We ran DFT-PBE on K2MgCrF6 (I4/mmm) and found that its mass density is 3.088 g cm⁻³, its mean distance to the closest neighbouring atom is 2.157 Å, its cell length a is 5.680 Å, its unit cell dimension c is 8.950 Å, its average nearest-neighbor distance around Cr (CN = 4) is 1.986 Å and its average nearest-neighbor distance around Mg (CN = 4) is 2.005 Å.